Calculated properties

Cs2HfF6 in P-3m1 was studied in PBE0, where its magnetization M equals 0.00 μB/atom.

CsTa(PO4)2 in P21/m was studied in DD-r²SCANH with spin-orbit coupling, where its calculated band gap Eg equals 6.52 eV.

Within r²SCAN+rVV10, RaNiS2 in Cmcm is found to have a magnetization M of 0.00 μB/atom.

Within r2SCAN meta-GGA, double perovskite Sr2ZnTeO6 in I4/m is found to have an electronic contribution to the dielectric constant from r2SCAN of 3.92.

CaNb2WSe6 in P-62m (gap: own, wavelength: 589, thickness: 500) was studied in r2SCAN meta-GGA, where its refractive-index anisotropy at 589 nm equals 1.417.

Within r²SCAN+rVV10, PbGa2SiS6 in P1 is found to have a ρ_calc of 4.10 g/cm^3 and a cohesive energy per atom of 4.00 eV per atom.

LiNiZnSi in F-43m was studied in phonons alone in r²SCAN, at 300 K, where its electronic mean free path ℓ at T = 300 K calculated with r²SCAN equals 12.4 nm.

Within r2SCAN meta-GGA, SrTlInGa2 in I-4m2 is found to have a V/N of 25.5 Å³ per atom.